DFT results

- ZrPdSi (P63mc, no. 186): DFT (r2SCAN) bulk modulus B 155 GPa
- PtCoNi6 (Pmm2, no. 25): MACE-MPA-0 (machine-learned potential) wavenumber of the lowest-lying optical phonon at the Brillouin zone centre (negative if imaginary) 112.7 cm⁻¹
- L21 MnCo2Sb: hybrid DFT (HSE06) net magnetization 1.5 μB per atom
- lutetium sesquiselenide (R-3, no. 148), fixed Sc2Se3 cell: DFT (r2SCAN) average nearest-neighbor distance ⟨d_NN⟩ 2.695 Å, mean distance between the lutetium site and the 6 closest atoms 2.740 Å
- Mg2BeCd3Te6 (P3m1, no. 156): PET-OMat-S (machine-learned potential) bulk modulus B 37 GPa
- TaWSi (P-62m, no. 189): OFR2 E_f -0.4 eV/atom
- In3Ga2P2As3 (Imm2, no. 44), (010) plane strained biaxially by -3.6%, remaining dimensions unchanged: PET-OMat-S (machine-learned potential) energy difference ΔE with respect to the unstrained lattice 31.36 meV/atom, average in-plane normal stress (+ tensile, − compressive) -5.767 GPa
- FeCo2Pb (Fm-3m, no. 225): vdW-DF2 net magnetization 1.4 μB per atom
- Pb3Si13 (R3m), +3% uniaxial strain along [0001], other dimensions held: DFT (r2SCAN) average nearest-neighbor distance ⟨d_NN⟩ 2.433 Å, min. Pb–1NN distance 2.590 Å, longest Pb bond length in the first coordination shell 2.736 Å
- Co2PtAl3 (P4/mmm, no. 123): SevenNet-l3i5 (machine-learned potential) (remark: without LO-TO splitting) highest Γ-point phonon frequency 364 cm⁻¹
- CoAg6Al (P4/mmm, no. 123), biaxially strained by +0.75% in the (001) plane: MACE-MPA-0 (machine-learned potential) volume per atom 17 Å^3/atom
- Ca2CuGe2 (C2/m, no. 12), uniaxial strain ε = +1% along [100]: PET-OMat-S (machine-learned potential) volume per atom 22 Å^3/atom